First-principles data

Task: estimate the a constant relaxation time in r2SCAN with spin-orbit coupling result for SrB2C6 (space group P6/mmm) (temperature: 300).
Answer: Seebeck coefficient S at room temperature and zero doping 2 μV/K

Task: estimate the a constant relaxation time in r2SCAN with spin-orbit coupling result for CsInBiSb (space group C2/m) (temperature: 300).
Answer: Seebeck coefficient S at room temperature and zero doping -94 μV/K

Task: estimate the a constant relaxation time in r2SCAN with spin-orbit coupling result for TlCuSb2Te4 (space group Cmc21) (temperature: 300).
Answer: Seebeck coefficient S at room temperature and zero doping -151 μV/K